[HSE06] Co3(PO4)2·8H2O in C2/m: calculated minimum direct band gap = 4.63 eV
[r2SCAN+rVV10] Ca1 Ce1 I6 in C2/c: calculated minimum direct band gap = 0.90 eV, calculated SOC-corrected band gap = 0.81 eV
[HSE06] C8H22CeCl3O3 in P-1: calculated minimum direct band gap = 4.68 eV
[HSE06] BiMg2MnO6 in Cmcm: calculated minimum direct band gap = 3.53 eV, calculated SOC-corrected band gap = 3.51 eV
[HSE06] C8H8Cu3Na2O16 in P-1: calculated minimum direct band gap = 3.49 eV
[HSE06] Cs1 H3 K1 Na1 in P2_1/m: calculated minimum direct band gap = 4.01 eV, calculated SOC-corrected band gap = 3.81 eV
[HSE06] Pb2 S6 U1 Y1 in R3: calculated minimum direct band gap = 2.35 eV
[HSE06] Cs4CdSb2 in R-3m: calculated minimum direct band gap = 1.60 eV, calculated SOC-corrected band gap = 1.33 eV, calculated direct band gap with SOC = 1.43 eV